When Tc_C in C (carbon) [#227] (charge 0, spin 1/2, about D2d symmetry, nucleus: C with 4 C at 1.52 to 1.54 Å, 5.06 Å from the atom with the most spin, mean of 4 alike) is calculated with DFT-HSE06, the principal ¹³C hyperfine value (smallest in size) is 1.66 MHz, the principal ¹³C hyperfine value (middle in size) is 1.73 MHz, the principal ¹³C hyperfine value (largest in size) is 2.37 MHz and the core-polarization part of the isotropic ¹³C hyperfine coupling is -0.07 MHz. We ran DFT-HSE06 on the B_Si–B_C center in 3C-carborundum [#216] (3C polytype, charge -1, spin 1/2, about C3v symmetry, nucleus: C with 4 Si at 1.88 to 1.90 Å, 6.09 Å from the atom with the most spin, mean of 3 alike) and found that its principal ¹³C hyperfine value (smallest in size) is 4.84 MHz, its principal ¹³C hyperfine value (middle in size) is 4.88 MHz, its principal ¹³C hyperfine value (largest in size) is 8.51 MHz and its core-polarization part of the isotropic ¹³C hyperfine coupling is -1.16 MHz.